We ran GGA-PBE on neutral $\mathrm{Al_{Y}}$ in trigonal Al$_2$YN$_3$ (No. 164) (24-atom cell) and found that its average outward displacement of the defect's nearest neighbors is -0.135 Å and its max. displacement of host atoms is 0.136 Å. When neutral $\mathrm{Al_{Ga}}$ (site 2 of 4) in trigonal AlGa$_2$As$_3$ (No. 156) (36-atom cell) is calculated with GGA-PBE, the average outward displacement of the defect's nearest neighbors is -0.012 Å and the max. displacement of host atoms is 0.015 Å. We ran r²SCAN on a neutral Ti-on-Al antisite (site 5 of 5) in TiCuAl4 (Cmmm) (24-atom cell) and found that its average outward displacement of the defect's nearest neighbors is -0.038 Å and its max. displacement of host atoms is 0.122 Å. When neutral $\mathrm{V_{N}}$ (next to 4 Sc) in trigonal AlGaSc$_2$N$_4$ (No. 156) (32-atom cell) is calculated with GGA-PBEsol, the average outward displacement of the defect's nearest neighbors is 0.024 Å and the max. displacement of host atoms is 0.120 Å. We ran GGA-PBEsol on a neutral Mo vacancy in WMoP2As2 (Cm) (36-atom cell) and found that its average outward displacement of the defect's nearest neighbors is -0.047 Å and its max. displacement of host atoms is 0.124 Å. We ran GGA-PBEsol on neutral $\mathrm{As_{Sb}}$ in tetragonal Mn$_2$Cu$_2$AsSb (No. 99) (24-atom cell) and found that its average outward displacement of the defect's nearest neighbors is -0.098 Å and its max. displacement of host atoms is 0.144 Å. We ran GGA-PBEsol on neutral $\mathrm{V_{Ge}}$ in tetragonal Ge (No. 141) (under +0.5% of biaxial strain in the (001) plane, 32-atom cell) and found that its average outward displacement of the defect's nearest neighbors is -0.382 Å and its max. displacement of host atoms is 0.385 Å. We ran rev-vdW-DF2 on neutral $\mathrm{Vac_{V}}$ in hexagonal VMoS$_2$Se$_2$ (No. 187) (24-atom cell) and found that its average outward displacement of the defect's nearest neighbors is 0.036 Å and its max. displacement of host atoms is 0.048 Å. When a neutral Tl-on-Pt antisite in PtTl2 (I4/mcm) (24-atom cell) is calculated with r²SCAN, the average outward displacement of the defect's nearest neighbors is 0.114 Å and the max. displacement of host atoms is 0.144 Å. When neutral $\mathrm{Sb_{As}}$ in tetragonal In$_6$P$_3$As$_2$Sb (No. 115) (24-atom cell) is calculated with GGA-PBEsol, the average outward displacement of the defect's nearest neighbors is 0.120 Å and the max. displacement of host atoms is 0.123 Å. We ran r²SCAN on neutral $\mathrm{V_{K}}$ in cubic perovskite TaKO$_3$ (35-atom cell) and found that its average outward displacement of the defect's nearest neighbors is 0.028 Å and its max. displacement of host atoms is 0.030 Å. When neutral $\mathrm{V_{Ta}}$ (next to 3 C and 3 N) in trigonal Nb$_2$Ta$_2$CN$_3$ (No. 156) (32-atom cell) is calculated with r²SCAN, the average outward displacement of the defect's nearest neighbors is 0.106 Å and the max. displacement of host atoms is 0.140 Å. When a neutral Ru vacancy in C15 LaRu2 (Fd-3m) (24-atom cell) is calculated with DFT-LDA, the average outward displacement of the defect's nearest neighbors is 0.060 Å and the max. displacement of host atoms is 0.107 Å. When neutral $\mathrm{V_{Hf}}$ (next to 1 C and 5 N) in orthorhombic Hf$_4$CN$_3$ (No. 65) (32-atom cell) is calculated with r²SCAN, the average outward displacement of the defect's nearest neighbors is 0.111 Å and the max. displacement of host atoms is 0.128 Å. When neutral $\mathrm{V_{Fe}}$ in ferroselite (FeSe$_2$) (24-atom cell) is calculated with GGA-PBE (remark: doubtful), the average outward displacement of the defect's nearest neighbors is 0.040 Å and the max. displacement of host atoms is 0.068 Å. When neutral $\mathrm{Te_{Pd}}$ in trigonal PdTeSe (No. 156) (27-atom cell) is calculated with GGA-PBEsol, the average outward displacement of the defect's nearest neighbors is 0.234 Å and the max. displacement of host atoms is 0.285 Å.